DFT (LDA) gives Li2BaCaSb2 (P-3m1) a ΔHf of -1.03 eV atom⁻¹. DFT-PBEsol gives HfGeN2O (I4mm) a ΔHf of -1.24 eV atom⁻¹. MACE-MPA-0 (machine-learned potential) predicts that RuRh2Ag (P4/mmm) has a ΔHf of 0.13 eV atom⁻¹. PET-OMat-S (machine-learned potential) gives ordered HgSe0.5S0.5 (C2/m) a ΔHf of -0.06 eV atom⁻¹. optPBE-vdW predicts that Pb3Si4 (R-3m) (remark: doubtful: it includes the strain energy of another functional's geometry) has a ΔHf of 0.44 eV atom⁻¹. RPA@r²SCAN predicts that K2H6GeO6 (R-3) (remark: doubtful: it includes the strain energy of another functional's geometry) has a ΔHf of -1.44 eV atom⁻¹. DFT-PBEsol gives Pb2CdS3 (Immm) a ΔHf of -0.54 eV atom⁻¹. DFT (LDA) predicts that wakefieldite (YVO4) has a ΔHf of -3.38 eV atom⁻¹.